First-principles data

Formula & Symmetry & Case & Method & Result \\
\hline
BaSrC$_{2}$O$_{6}$ & P2$_{1}$/m & - & MACE-MPA-0+D3(BJ) (machine-learned potential) & Voigt–Reuss–Hill shear modulus 22.86 GPa; Young's modulus E in the Hill approximation 60.21 GPa; highest Γ-point phonon frequency of the simulation cell 1482 cm-1; Poisson's ratio (Voigt–Reuss–Hill average) 0.317; aggregate compressional wave velocity V$_{P}$ 4.695 km s⁻¹; shear sound speed (polycrystalline) 2.430 km s⁻¹ \\
LaRhF$_{6}$ & R$\bar{3}$ & - & PBEsol & bulk modulus K 7 GPa \\
AuRh & P$\bar{6}$m2 & constrained to the IrRh lattice & r2SCAN & mean nearest-neighbour distance 2.695 angstrom; mean distance between the gold site and the 12 closest atoms 2.705 angstrom \\
PtPdPb$_{4}$ & P4/mmm & - & PBEsol & V/N 25 A^3/atom \\
InGa$_{2}$AlSb$_{2}$As$_{2}$ & Amm2 & - & PBEsol & Voigt–Reuss–Hill shear modulus 29.44 GPa; Young's modulus E in the Hill approximation 75.08 GPa; highest Γ-point phonon frequency of the simulation cell 325.1 cm-1; enthalpy of mixing ΔH$_{mix}$ from the Amm2 end members InGa$_{2}$AlSb$_{4}$ and InGa$_{2}$AlAs$_{4}$ 29.11 meV per atom; Poisson's ratio (Voigt–Reuss–Hill average) 0.275; Vickers hardness (empirical model) 4.446 GPa \\
WAlB & Cmcm & - & PBEsol & e-ph coupling constant 0.256; electronic MFP λ$_{e}$ (T = 300 K) 12.11 nm \\
CsIrO2 & P-3m1 & - & SevenNet-l3i5 (machine-learned potential) & elastic stiffness coefficient c$_{44}$ 15.55 GPa; Poisson's ratio (Voigt–Reuss–Hill average) 0.366 \\
CaAgO$_{2}$ & C2/m & - & PBEsol & V/N 13 A^3/atom \\